First-principles data

CdZn2In2O6 (space group R3m), P = 5 GPa / MACE-MPA-0 (machine-learned potential) / cell volume per atom 13.5 Å3/atom